Simulation summary

MnRu5Al4 in P4/mmm; r2SCAN meta-GGA; computed electronic band gap 0.00 eV
CuMg(SeO3)2 in C2/m, #12; r²SCAN with spin–orbit coupling; copper orbital moment m_orb for the [−0.01 1 −0.03] spin direction 0.023 μ_B; copper orbital moment m_orb for the [0.18 0.04 1] spin direction 0.024 μ_B
Mg6RhCu2 in P-3m1, #164; r2SCAN meta-GGA; small-sphere absorption in water over the 400–700 nm range 16 μm²/μm³; small-sphere absorption in water over the 700–1350 nm range 4.2 μm²/μm³
FeZnSb6 in C2/m, #12; r²SCAN+rVV10; Fe 3d PDOS per atom integrated over occupied states 7.0; occupied Fe 3d band centre relative to E_F -1.84 eV; Zn 3d PDOS per atom integrated over occupied states 9.9; occupied Zn 3d band centre relative to E_F -7.64 eV; Sb 5s PDOS per atom integrated over occupied states 1.8; occupied Sb 5s band centre relative to E_F -9.36 eV
CrPt8Zn2 in C2/m; r2SCAN meta-GGA; abs(m_spin) on Cr (SOC) 3.14 μ_B
Au2HfTe3 in C2/m, #12; r²SCAN+rVV10; effective electron mass in the b direction 0.34 m_0; effective mass of electrons at an angle of 13° to the normal of the ab plane 0.55 m_0; m_e* (13° from [100]) 0.86 m_0
MgAu6Zn8 in R-3, #148; r2SCAN meta-GGA; d_NN(Au–Zn) 2.54 Å; d_NN(Mg–Au) 2.71 Å
YVSi in P4/nmm, #129; r2SCAN meta-GGA; interband imaginary permittivity ε″ at 3 eV 9.8; interband imaginary permittivity ε″ at 5 eV 7.6